DFT results

PBEsol ΔSCF on r2SCAN+rVV10 geometries predicts that a surface Ru atom (bonded to 9 Ru, and to Cl of the adsorbate; level with the adsorbate-free surface's top heavy atom; one of 2 alike) beside the adsorbed product of the step BCl3 → BCl2* + Cl* on clean Ru(0001) surface (adsorbed at a surface density of 0.99 × 10¹⁴ per cm²) (remark: its lab check passed, but had no case like this; the product may have lower forms) has a Ru 3d5/2 core-level binding energy relative to E$_{F}$ (calibrated against one experimental peak) of 279.78 eV and a Ru 3d5/2 core-level shift with respect to the substrate line of -0.21 eV.